3C-CSi, Zn_i diffusion, path: the lowest for long-range travel, charge +2 by r²SCAN (remark: not checked against measurements) => migration barrier at a hydrostatic volumetric strain of -1.5% 1.858 eV, migration barrier at a hydrostatic volumetric strain of +1.5% 1.805 eV, Em at -2% biaxial (001) in-plane strain, most favourable orientation 1.868 eV, Em at +2% biaxial (001) in-plane strain, most favourable orientation 1.771 eV, migration energy at -1% strain under uniaxial stress along [110], most favorable orientation 1.799 eV, migration energy at +1% strain under uniaxial stress along [110], most favorable orientation 1.778 eV